{"formula": "Ca2HfTiO6", "sg": "I4/m", "xc": "SevenNet-0 (machine-learned potential)", "E_f [eV per atom]": -3.27}